Computed values

Crystal & Space group & Case & Functional & Remark & Result \\
\hline
AlN (aluminium nitride) & - & Mo on the Al site, charge 0, spin 1/2, about Cs symmetry, nucleus: Al with 4 N at 1.87 to 1.91 Å, 3.3 Å from the atom with the most spin, mean of 2 alike & PBEsol on HSE06 geometries & the ground state is unsure & ∫(ρ↑ − ρ↓) dV over the atom's Voronoi cell 0.004 electrons \\
the product complex of the gas-phase ligand exchange MoF6 + In(CH3)3 → Mo(CH3)F5 + In(CH3)2F & - & singlet & ωB97X-D3(BJ) & - & r(In–F) for the bond made in the reaction 2.18 Å; Mayer bond order of the In–F bond formed in the reaction 0.27 \\
gas-phase formation of W(NH$_2$)$_4$F$_2$ and HF from W(NH$_2$)$_3$F$_3$ and NH$_3$ by protonolysis & - & - & transition-state theory with Eckart tunneling on PW6B95-D3(BJ)//ωB97X-D3(BJ) & the same calculation in ωB97M-V missed its lab check on rates & log10 k at 100 °C (high-pressure limit, k in cm³ molecule⁻¹ s⁻¹) -26.1; log10 k at 200 °C (high-pressure limit, k in cm³ molecule⁻¹ s⁻¹) -23.5; log10 k at 300 °C (high-pressure limit, k in cm³ molecule⁻¹ s⁻¹) -21.8; log10 k at 400 °C (high-pressure limit, k in cm³ molecule⁻¹ s⁻¹) -20.5 \\
rutile stannic oxide & - & interstitial Ag atom, in the lowest-energy configuration along its migration path & r2SCAN & not checked against measurements & relaxation volume of the defect with charge +2, electron chemical potential at the VBM 14.5 Å3; trace of the relaxation volume tensor for q = +2, E$_F$ at the CBM 31.7 Å3 \\
the reaction TiI* → Ti* + I* on Al-terminated Al3Ti(110) precovered with 10.7 C per nm² & - & 1.4 nm² cell & rev-vdW-DF2 & this method missed its lab check on clean surfaces' barriers; the layer has a lower arrangement that the search missed; the surface itself rearranges; may include a further rebuilding of the surface & coverage-induced shift of the transition-state energy from its clean-surface value, both relative to the gas phase -2.84 eV \\
HfB$_2$ (hafnium diboride) & P6/mmm, no. 191 & Be solute, chemical potentials bounded by the elemental phases or spontaneous vacancy formation, competing compounds not considered & PBEsol on r²SCAN geometries & not checked against measurements; may not be converged with the cell's size; this route is in doubt & equilibrium activation energy for diffusion by the interstitial mechanism, relative to its most stable site (Hf-rich limit) 8.48 eV; equilibrium activation energy for diffusion by the interstitial mechanism, relative to its most stable site (B-rich limit) 6.87 eV \\
SiH2Cl2 adsorbed on Rh(100) & - & - & r²SCAN+rVV10//rev-vdW-DF2 & the same calculation in rev-vdW-DF2 missed its lab check on binding energies; some starts fell apart, so it may be short-lived & ΔG of adsorption at 200 °C and a pressure of 10 Pa, harmonic adsorbate model 0.30 eV; ΔG of adsorption at 300 °C and a pressure of 10 Pa, harmonic adsorbate model 0.54 eV; ΔG of adsorption at 400 °C and a pressure of 10 Pa, harmonic adsorbate model 0.77 eV \\
α-cristobalite SiO2(101) with 4.9 single silanols per nm², after adding 4.9 HCl per nm² & - & one impact of a neutral 25 eV Ar atom, incident along the normal, on a line that passes 1.69 Å from H 0.7 Å above the top and 1.79 Å from O at the top, slab at 0 K, at the moment of the greatest force on the projectile & PBEsol on r²SCAN geometries & not checked against measurements; one trajectory, not a mean & potential energy change ΔE$_{pot}$ from the resting slab and far-off projectile 13.27 eV \\
reaction Hf(CH3O)(MeCp)(CH3)* → Hf(CH3O)(CH3)* + (MeCp)* on Hf/N-terminated HfN(100) & - & - & RPBE//rev-vdW-DF2 & - & activation barrier relative to the adsorbed reactant 1.60 eV \\
amorphous Ga-Zn oxide (Ga:Zn = 1:1) & - & O atom (bonded to 2 Ga and 1 Zn at 1.85 to 2.01 Å), defect-free, quenched sample 7 & r²SCAN with semicore states & such values missed their lab check; a learned potential made the glass; the sign means little, as η is near 1 & ¹⁷O NMR quadrupolar coupling parameter C_Q 4.64 MHz \\
amorphous 2:1:1 indium-gallium-zinc oxide & - & O atom (neighbours Ga at 1.85 Å (which has 4 O), Zn at 1.99 Å (4 O), In at 2.07 Å (4 O); 2.1 Å from the defect) at an O vacancy (charge +2; the missing O was bonded to 2 In and 1 Zn; nearest metals In at 2.5 Å, In at 2.5 Å, Zn at 2.6 Å, Ga at 2.7 Å and Ga at 3.4 Å) & r²SCAN with a full core hole & such values missed their lab check; a learned potential made the glass & change in oxygen K-edge X-ray absorption onset energy from that of the same atom without the defect 0.16 eV; shift in the center of gravity of the O K-edge absorption relative to the same atom without the defect 0.46 eV \\
decomposition of surface-bound HCHO to surface-bound HCO and H on Ir(111) with 2.9 coadsorbed CH$_2$CHCH$_2$ per nm² & - & simulation cell of 1.03 nm² in the surface plane & harmonic transition-state theory on RPBE//rev-vdW-DF2 & any barrier to entering the layer is left out; the saddle is mainly another motion than the bond's breaking & log10 γ (reaction probability per gas-phase collision with the surface, no blocking by the layer, 300 °C) -6.9 \\
bare (100) facet of MgO & - & reaction MgCl2(NMe3)2* + 2 H* (on O) → Mg vacancy holding 2 H + MgCl2(NMe3)2(g) at a top Mg atom (originally bonded to 5 O), lateral cell area of 1.41 nm² & rev-vdW-DF2//r²SCAN+rVV10 & not checked against measurements; a state may be metastable & desorption energy (E$_{des}$) of the etch product 1.57 eV \\
pristine molybdenum (110) substrate & - & C atom (in C2H6Al; bonded to 3 H and Al) of the adsorbed product of the step AlHMe2 → AlMe2* + H*, surface coverage 0.89 nm⁻² & RPBE ΔSCF on r²SCAN+rVV10 geometries & its lab check passed, but had no case like this; the product may have lower forms & C 1s binding energy (referenced to the Fermi level, calibrated to one measured line) 283.40 eV \\
niobium cluster (n = 4) on a monolayer MoTe$_2$ support & - & lowest-lying isomer found, unreacted with the support & r²SCAN+rVV10 & this method missed its lab check & formation energy per metal atom (reference: bulk metal) 2.84 eV; average binding energy per atom of the supported cluster, free-atom reference (positive = bound) 3.92 eV \\
antimony-doped diamond (Fd-3m, 1.56% of C sites substituted, 2.8×10²¹ cm⁻³) & - & periodic neutral impurities, r2SCAN lattice of the undoped host, spin-orbit coupling neglected & r2SCAN & not checked against measurements & change in VBM energy due to doping, with the host atom cores as reference 0.141 eV; fraction of spectral weight preserved at the valence band edge 88 %; Sb contribution to the valence band maximum 7.4 %; CBM shift upon doping, with host-core alignment -0.192 eV; CBM spectral weight 95 %; Sb-projected weight of the conduction-band edge 10 % \\
the reaction Zr(CH3CH(CH2)CH3)I3* + H* → ZrI3* + CH3CH(CH3)CH3* on Al-terminated D023-ZrAl3(110) & - & - & RPBE//rev-vdW-DF2 & - & barrier height from the separately adsorbed reactants 0.52 eV \\
Al replacing Zr near the interface of an amorphous ZrO$_2$ layer on amorphous Al$_2$O$_3$ & - & site in the amorphous ZrO$_2$ film, 1.3 Å off interface 1, CN = 7 (O) & HISS & one site in one model; involves a charge at which the stack's own anions bond to each other; not converged with the cell's size; the same calculation in HSE06 missed its lab check & effective U for charge state +1 1.58 eV; effective U for charge state 0 -1.61 eV \\
corundum (aluminium oxide) & - & complex formed by Zn on the Al site and Mg on the Al site, charge -1, spin 1/2, about C1 symmetry, nucleus: O with 3 Al at 1.82 to 1.96 Å and 1 Mg at 2.09 Å, 2.73 Å from the atom with the most spin & HSE06 & HSE06, which gave the structure, may spread the hole too far; the sign means little, as η is near 1 & ¹⁷O nuclear quadrupole coupling e²Qq/h -1.75 MHz; η$_Q$ 0.90 \\
Pt (platinum) & - & Pt-vacancy-assisted migration of Pt-site Zn, path: the lowest for long-range travel & RPBE & a rival form or path lies close; the same calculation in PBEsol missed its lab check & migration volume (positive if pressure raises the barrier) 3.4 Å3; dE_m/dε for in-plane biaxial strain, (111) plane (ε > 0 in tension, min. over orientations) -57 meV/%; biaxial strain sensitivity of the activation energy for migration, (111) plane, tension positive, signed maximum over orientations -15 meV/%; lower limit over orientations of the slope of hopping barrier versus tensile strain, uniaxial loading along [100] -85 meV/%; largest (most positive) strain coefficient of the migration energy among orientations, under uniaxial tension along [100] 38 meV/% \\
RhSi (rhodium monosilicide) & Pnma, no. 62 & unsupported (001) film with a thickness of 1.28 nm, made, 16-atomic-layer slab, both surfaces Si-terminated, unrelaxed spacing of 0.93 Å to the subsurface Rh layer, T = 300 K, transport along [010] & RPBE on rescaled r²SCAN geometries & not checked against measurements & ballistic conductance per width G/W at -0.2 eV relative to the Fermi level 6.48 G₀/nm; ballistic conductance per width G/W at -0.1 eV relative to the Fermi level 6.91 G₀/nm; ballistic conductance per width G/W at +0.1 eV relative to the Fermi level 10.2 G₀/nm; ballistic conductance per width G/W at +0.2 eV relative to the Fermi level 11.1 G₀/nm \\
a single Zn adatom at a close-packed step of Cu(100) & - & - & transition-state theory on RPBE with r²SCAN+rVV10's prefactor & the same calculation in r2SCAN+rVV10 missed its lab check on barriers & per-path rate constant for hopping along the foot of the step at 25 °C 5.5e+08 s⁻¹; per-path rate constant for hopping along the foot of the step at 100 °C 3.2e+09 s⁻¹; per-path rate constant for hopping along the foot of the step at 250 °C 2.4e+10 s⁻¹; per-path rate constant for hopping along the foot of the step at 400 °C 7.3e+10 s⁻¹ \\
4H-carborundum & - & complex formed by Ti on the Si site and S on the C site, 4H polytype, charge state +2, C_3v symmetry & r2SCAN & - & average distance between the defect S atom and 3 neighboring Si atoms 2.183 Å; net μ$_{spin}$ 0 μB \\
Nb$_2$N (niobium subnitride) & P-31m, no. 162 & Na solute, chemical potentials bounded by the elemental phases or spontaneous vacancy formation, competing compounds not considered & PBEsol on r²SCAN geometries & not checked against measurements & equilibrium activation energy for diffusion by the interstitial mechanism, relative to its most stable site (Nb-rich limit) 5.54 eV; equilibrium activation energy for diffusion by the interstitial mechanism, relative to its most stable site (N-rich limit) 7.14 eV \\